First-principles data

clean (001)-oriented C54 TiSi2 surface, surface Ti atom (bonded to 8 Si, and to N of the adsorbate; 0.1 Å above the adsorbate-free surface's top heavy atom; one of 2 alike) beside intact adsorbed HfCp(NMe2)3, at a coverage of 0.64/nm² | r²SCAN+rVV10 (remark: the thin slab distorts; the surface is metastable, as it has a lower form; partly dissociated, with a bond stretched by over 18%; at best metastable, as a reacted form is lower) | length of the shortest titanium–silicon bond: 2.66 Å | maximum Ti–Si bond length: 2.89 Å | surface–adsorbate Ti–N bond length: 2.17 Å